Simulation summary

According to PBEsol ΔSCF on r2SCAN+rVV10 geometries, a surface Co atom (bonded to 9 Co, and to N of the adsorbate; 0.3 Å above the adsorbate-free surface's top heavy atom) beside intact adsorbed NEt3 on adsorbate-free Co (0001) facet (θ = 1.19 nm⁻²) (remark: its lab check passed, but had no case like this; its calibration, in a metal, may not carry over; about the mean of a spin-split line) has a core-level Co 2p3/2 binding energy (from the Fermi level, calibrated to one measured line) of 778.15 eV.
According to binary-encounter-Bethe (BEB) theory on Hartree-Fock orbitals with an ωB97M-V threshold, gaseous La(NMe2)3 (name: tris(dimethylamido)lanthanum) (remark: not checked against measurements) has a total electron-impact ionization cross section at 50 eV of 27.7 Å², a total electron-impact ionization cross section at 70 eV of 29.4 Å², a total electron-impact ionization cross section at 100 eV of 28.6 Å², a total electron-impact ionization cross section at 200 eV of 22.6 Å², a total electron-impact ionization cross section at 500 eV of 13.2 Å² and a total electron-impact ionization cross section at 1000 eV of 8.01 Å².
According to LAK with a full core hole on r2SCAN geometries, an O atom (neighbours In at 2.07 Å (which has 5 O), In at 2.12 Å (6 O), In at 2.15 Å (6 O); 2.21 Å from the defect) at an O vacancy (charge +2; the missing O was bonded to 3 In; nearest metals In at 2.0 Å, In at 2.1 Å, In at 2.2 Å, In at 3.4 Å and In at 3.6 Å) in amorphous In2O3 (broadening width 1 eV, energies corrected to reproduce the experimental peak in ZnO) (remark: such values missed their lab check; a learned potential made the glass) has an onset of the O K-edge absorption (where the cross-section reaches 0.25 Mb) of 531.39 eV, a centroid of the O K-edge absorption (over 528 to 548 eV) of 537.82 eV, a peak energy of the O K-edge absorption (1st of 3 peaks) of 533.2 eV, a peak energy of the O K-edge absorption (2nd of 3 peaks) of 536.4 eV and a peak energy of the O K-edge absorption (3rd of 3 peaks) of 539.6 eV.
At the r2SCAN+rVV10 level, antipolar orthorhombic (Pbca) ZrO2 (clamped to the polar phase's (011) plane at -1% biaxial strain, in its own lowest orientation) shows a mean Bader charge of Zr of 2.69 e and a mean Bader charge of O of -1.34 e.
According to rev-vdW-DF2, the band of the Hf-Cl stretch of Cl bonded to Hf (one mode per cell) at the reacting site after the step B-O-H* + HfCl4 → B-O-HfCl3* + HCl (earlier: BCl3 binds at O-H and loses Cl as HCl, then H2O replaces the grafted group's Cl with OH, releasing HCl (twice)) on low-cristobalite SiO2(101) (single-silanol coverage: 4.9 nm⁻²) (cell area 1.6 nm²) (remark: such values missed their lab check in r2SCAN+rVV10; the product may have lower forms; less sure, as it couples to atoms that were held) has a harmonic wavenumber of 317 cm-1.
According to DFT-r2SCAN, an O atom (bonded to 3 In; 3.53 Å from the defect) at an O vacancy with one H 2.7 Å away (charge -1; as H on metal; the missing O was bonded to 3 In; the metals nearest to the vacant site are Ga at 1.6 Å, In at 2.1 Å, In at 2.1 Å, In at 2.2 Å and In at 3.9 Å) in a-In–Ga–Zn–O with cation ratio In:Ga:Zn = 10:1:1 (remark: not checked against measurements; a learned potential made the glass; it may ionize in a larger cell; metals trap two of the electrons, and in HSE06 such forms are almost never as stable as charge +1; without the cell's charged background, about 0.2 eV higher per unit of positive charge; with the core hole its sign may differ) has an initial-state O 1s binding-energy shift (relative to its element's mean in the defect-free film) of -0.66 eV and an initial-state O 1s binding-energy shift (relative to the same atom without the defect) of 0.06 eV.
According to r2SCAN on HSE06 geometries, an As-for-N substitution complexed with a Mn-for-Ga substitution in wurtzite GaN (charge +1, spin 3/2, about Cs symmetry, nucleus: Ga with 4 N at 1.93 to 1.95 Å, 3.29 Å from the atom with the most spin, mean of 2 alike) (remark: the isotropic part lacks core polarization; in a test radical the isotropic part was over 25% off the all-electron value) has an isotropic ⁶⁹Ga hyperfine coupling a of 24.0 MHz and an axial ⁶⁹Ga hyperfine coupling b (A∥ = a + 2b) of 1.69 MHz.
According to r2SCAN ΔSCF, a vacancy on the Zn sublattice complexed with H in an interstitial position in zincblende ZnS (charge -1, atom: S with 3 Zn at 2.26 to 2.27 Å, 2.2 Å from the defect) (remark: such values missed their lab check, which had only other elements) has a core-level S 2p binding-energy shift (relative to the perfect crystal) of -1.15 eV, an initial-state part of the S 2p shift (relative to the perfect crystal) of -1.19 eV and a final-state (screening) part of the S 2p shift (relative to the perfect crystal) of 0.04 eV.